We ran hybrid DFT (HSE06) on interstitial molecular O2 in amorphous In-Ga-Zn-O with In:Ga:Zn of 1:4:1 (site beside a cavity, triplet O2 when q = 0, no metal–O bond at either end) (remark: a learned potential made the glass; not checked against measurements, and a related check on crystals missed; one site in one model) and found that its effective electron correlation energy (U) is 0.46 eV.
We ran DFT (r2SCAN) on nitrogen substituting for oxygen in amorphous InGaZnO4 with a low density of 4.75 g/cm³ (O site, original bond lengths 1.83 Å (Ga), 2.00 Å (Zn), 2.06 Å (In)) (remark: a learned potential made the glass; not checked against measurements, and a related check on crystals missed; a single hole may be bound too weakly; one site in one model) and found that its effective electron correlation energy (U) is 1.12 eV.
We ran HSE06 (relaxed in HSE06) on amorphous In-Zn-O (In:Zn = 1:5) containing one interstitial O2 molecule (site by a void, relaxed structure for q = 0: triplet O2, r(O–Zn) = 2.27 Å at one end, no O–metal bond at the other) (remark: a learned potential made the glass; not checked against measurements, and a related check on crystals missed; one site in one model) and found that its effective electron correlation energy (U) is -0.10 eV.
When an N dangling bond (backed by two Si) near the interface of SiO2 on Si3N4 (model 2) (1.2 Å into the a-Si3N4 from interface 2) is calculated with TASK (remark: one site in one model; the same calculation in HSE06 missed its lab check), the defect effective U parameter centered on charge state 0 is 1.74 eV.
We ran HISS on an H interstitial near the interface of fully strained Al0.25Ga0.75N on GaN(0001) (2.5 Å inside GaN from interface 2, where its N face (000-1) meets Al0.25Ga0.75N, charge +1 geometry bonded to 1 N, charge -1 geometry bonded to 3 Ga) (remark: one site in one model; the same calculation in HSE06 missed its lab check) and found that its defect effective U parameter centered on charge state 0 is -1.89 eV.
We ran DFT (r2SCAN) on a Si vacancy near the interface of SiO2 on the polar faces of 4H-SiC (model 4) (interface 2: SiO2 on C-face 4H-SiC(000-1), depth in SiC: 3.8 Å, nearest neighbors of site: 4 C) (remark: one site in one model; the defect moves or rebonds away from this site; the same calculation in HSE06 missed its lab check) and found that its defect effective U parameter centered on charge state +1 is 0.79 eV, its defect effective U parameter centered on charge state 0 is -0.46 eV and its defect effective U parameter centered on charge state -1 is 0.77 eV.
We ran hybrid DFT (HSE06) on a Si₂O≡Si• defect at the SiO2/Si0.75Ge0.25(001) interface, Si0.75Ge0.25 pseudomorphic to Si (depth in Si0.75Ge0.25 = 0.8 Å, relative to interface 2) (remark: one site in one model; this method failed its lab check on Si and SiC) and found that its defect effective U parameter centered on charge state 0 is 0.74 eV.
When the O interstitial near the interfaces of a HfO2/SiO2/Si(001) gate stack (in amorphous SiO2, 1.1 Å from interface 1 (SiO2 on the top Si(001) surface), bonded to 2 Si for q = 0 and 2 Si for q = -2) is calculated with DFT (r2SCAN) (remark: one site in one model; the defect moves or rebonds away from this site; not converged with the cell's size; its depth differs with its charge; the same calculation in HSE06 missed its lab check), the defect effective U parameter centered on charge state -1 is -8.71 eV.
We ran DD-PBE0 on interstitial O in amorphous In-Ga oxide (In:Ga = 2:1) (at a site where it rests at charge 0 as a peroxide ion, with O bonded to Ga at 2.03 Å, In at 2.17 Å, In at 2.58 Å, and O bonded to Ga at 2.13 Å, In at 2.23 Å) (remark: a learned potential made the glass; not checked against measurements, and a related check on crystals missed; a single hole may be bound too weakly; one site in one model) and found that its effective electron correlation energy (U) is -1.49 eV.
When interstitial hydrogen near the Si2N2O/Si(001) heterointerface (z = 4.5 Å into a-Si2N2O (z = 0 at interface 2), nearest bonded atoms 1 N at q = +1 and 2 Si at q = -1) is calculated with HISS (remark: one site in one model; its depth differs with its charge; the same calculation in HSE06 missed its lab check), the defect effective U parameter centered on charge state 0 is -4.17 eV.
When an O vacancy near the interface of SiO2 on the polar faces of GaN (2.7 Å into the amorphous SiO2 from interface 2, the N face, (000-1), of GaN against SiO2, at a site bonded to 2 Si) is calculated with hybrid DFT (HSE06) (remark: one site in one model; not converged with the cell's size; this method missed its lab check), the defect effective U parameter centered on charge state +1 is -1.47 eV.
When O interstitial in amorphous Ga2O3 (at a site where it relaxes in charge state 0 to a peroxide ion, with O–Ga bonds of 1.86 and 2.16 Å on one O and 1.90 and 2.16 Å on the other) is calculated with DFT (r2SCAN) (remark: a learned potential made the glass; not checked against measurements, and a related check on crystals missed; a single hole may be bound too weakly; one site in one model), the effective electron correlation energy (U) is -0.93 eV.
When a Si dangling bond (backed by three Si, a model of the Pb1 centre) near the interface of Si4O5N2 on (001) silicon (1.1 Å from interface 2 on the Si side) is calculated with TASK (remark: one site in one model; the same calculation in HSE06 failed its lab check), the defect effective U parameter centered on charge state 0 is 1.16 eV.
When self-trapped holes (peroxide, charge state +2) in amorphous In-Ga-O (In:Ga = 1:2) (within a few Å of an O site at EV, initially d(O–Ga) = 1.95 Å and d(O–In) = 2.14, 2.23 Å) is calculated with hybrid DFT (HSE06) (remark: a learned potential made the glass; not checked against measurements, and a related check on crystals missed; a single hole may be bound too weakly; one site in one model), the effective electron correlation energy (U) is -0.48 eV.
When an N vacancy in the near-interface region of Si3N4 on polar-face Al0.25Ga0.75N (Al0.25Ga0.75N(000-1)/a-Si3N4, N face, interface 2, 2.3 Å into a-Si3N4, site coordinated by 3 Si) is calculated with hybrid DFT (HSE06) (remark: one site in one model; a nearby site is lower; a lower state of another sort isn't counted; the defect moves or rebonds away from this site; not converged with the cell's size; this method missed its lab check), the defect effective U parameter centered on charge state 0 is -0.71 eV and the defect effective U parameter centered on charge state -1 is 3.17 eV.
When nitrogen substituting for oxygen in amorphous indium gallium zinc oxide (In:Ga:Zn = 3:1:1) (O site, d(In–O) = 2.03, 2.06, 2.09 Å in the defect-free cell) is calculated with hybrid DFT (HSE06) (remark: a learned potential made the glass; not checked against measurements, and a related check on crystals missed; a single hole may be bound too weakly; one site in one model), the effective electron correlation energy (U) is -0.18 eV.
We ran TASK on an N vacancy in the near-interface region of Si3N4 on polar-face GaN (3.3 Å inside GaN from its N-polar (000-1) interface with Si3N4 (interface 2), bonded to 4 Ga) (remark: one site in one model; the same calculation in HSE06 missed its lab check) and found that its defect effective U parameter centered on charge state +2 is -0.11 eV, its defect effective U parameter centered on charge state +1 is 2.39 eV and its defect effective U parameter centered on charge state 0 is 0.06 eV.
When substitutional N on the O site in amorphous In-Zn-O (In:Zn = 2:1) (O site with Zn–O = 1.90 Å and In–O = 2.05, 2.08 Å before defect formation) is calculated with DD-PBE0 (remark: a learned potential made the glass; not checked against measurements, and a related check on crystals missed; a single hole may be bound too weakly; one site in one model; includes a lasting rearrangement of the glass), the effective electron correlation energy (U) is -0.29 eV.
We ran hybrid DFT (HSE06) on V_O near the a-HfO2/a-InGa3Zn2O8 interface (a-HfO2 side, 1.0 Å from interface 1, site with 3 Hf nearest neighbors) (remark: one site in one model; includes a wider rearrangement of the stack; a lower structure may be missing; this method missed its lab check) and found that its defect effective U parameter centered on charge state +1 is -1.26 eV.
We ran HISS on O interstitial in amorphous In2O3 (site optimized at q = 0 to a peroxide unit, with In neighbors 2.17, 2.46 and 2.46 Å from one O and 2.12 and 2.22 Å from the other) (remark: a learned potential made the glass; not checked against measurements, and a related check on crystals missed; a single hole may be bound too weakly; one site in one model; includes a lasting rearrangement of the glass) and found that its effective electron correlation energy (U) is -1.12 eV.
When O interstitial in amorphous In-Ga-Zn-O (In:Ga:Zn = 4:1:1) (where, in charge state 0, a peroxide bond joins an O lying 2.16 and 2.18 Å from two In atoms to an O lying 2.07 Å from Zn and 2.32 and 2.40 Å from two In atoms) is calculated with HISS (remark: a learned potential made the glass; not checked against measurements, and a related check on crystals missed; a single hole may be bound too weakly; one site in one model), the effective electron correlation energy (U) is -1.03 eV.
We ran TASK on V_O near the a-HfO2/a-InGaZn4O7 interface (site with 1 Ga, 1 In and 2 Zn neighbors in amorphous InGaZn4O7, 2.0 Å away from interface 2) (remark: one site in one model; the defect moves or rebonds away from this site; includes a wider rearrangement of the stack; not converged with the cell's size; a lower structure may be missing; the same calculation in HSE06 missed its lab check) and found that its defect effective U parameter centered on charge state +1 is -1.79 eV.
When nitrogen substituting for oxygen in amorphous indium gallium zinc oxide (In:Ga:Zn = 2:1:1) (O site originally coordinated by two Ga at 1.86 and 1.90 Å and one In at 2.05 Å) is calculated with HSE06 (relaxed in HSE06) (remark: a learned potential made the glass; not checked against measurements, and a related check on crystals missed; one site in one model), the effective electron correlation energy (U) is 0.84 eV.
We ran DFT (r2SCAN) on a Si vacancy near the interface of SiO2 on Si(001) under 1.5% biaxial tension (site with 4 bonded Si neighbours, 7.6 Å into Si from interface 1) (remark: one site in one model; the same calculation in HSE06 missed its lab check) and found that its defect effective U parameter centered on charge state +1 is 0.47 eV and its defect effective U parameter centered on charge state 0 is 0.32 eV.